Nb<sub>5</sub>Si (space group Cmmm, no. 65) (lattice fixed to that of Nb<sub>5</sub>Ga) was studied in PET-OMAD-S (machine-learned potential) (remark: without LO-TO splitting), where its highest optical phonon frequency at Γ equals 274 cm-1. CsRb2Au3Sb2 (space group R-3m) was studied in PBEsol+D3, where its hole conductivity effective mass (directional harmonic mean) equals 0.438 m₀.